Calculated properties

crystal & symmetry & system & functional & remark & result \\
\hline
intermetallic LiPtIn$_2$ & Fm$\bar{3}$m & - & revTPSS & - & D(E) averaged from about 0.4 eV below to about 0.4 eV above E$_F$ 0.232 states/eV per atom \\
intermetallic Mg$_8$La & I4/mmm & - & PBEsol & - & D(E) averaged from about 0.2 eV below to about 0.2 eV above E$_F$ 0.421 states/eV per atom \\
francium gold bromide (Fr$_5$AuBr$_4$) & I4/mmm & (1 0 0) slab, 7.8 Å film & HSE06 & - & VBM depth below vacuum 4.4 eV \\
MgSnIn4Se8 & R3m & neutral In vacancy (6-fold site), 28-atom cell & PBEsol & - & D(E) averaged from about 0.4 eV below to about 0.4 eV above E$_F$ 0.158 states/eV per atom \\
manganese iron arsenide (Mn$_2$FeAs) & F$\bar{4}$3m & (1 1 0) slab, 6.0 Å film & HISS & - & net magnetization 2.6 μB/atom \\
Ga$_2$Al$_3$N$_4$P & R3m & C$_{\mathrm{N}}$ center (site 3 of 4), 1 in 12 & r2SCAN-L & doubtful: it includes the strain energy of another functional's geometry & ΔE$_{sub}$ 1.7 eV \\
NaAgGaAlO$_4$ & I$\bar{4}$ & - & PBEsol & - & electron effective mass 0.33 mₑ \\
orthorhombic YNiO$_3$(1 0 0) slab & - & 8.2 Å film & r²SCAN & - & VBM depth below vacuum 5.7 eV \\
TiMo$_3$STe$_7$ & Pm & - & TASK & - & D(E) averaged from about 0.4 eV below to about 0.4 eV above E$_F$ 0.437 states/eV per atom \\
yttrium scandium oxide (YScO$_4$) & Cm & - & HSE06 & - & theoretical band gap 5.4 eV \\
tantalum niobium indium carbide (TaNbInC) & P$\bar{6}$m2 & (11$\bar{2}$0) slab, 6.3 Å film & r²SCAN & - & average nearest-neighbor distance 2.314 angstrom; height difference between the highest and lowest nuclei in the film 4.682 angstrom; min. internuclear distance 2.058 angstrom \\
NbO & Pm-3m & (110) surface, 6.9 Å film & CHGNet 0.3.0 (machine-learned potential) & - & surface energy σ 1.5 J/m2 \\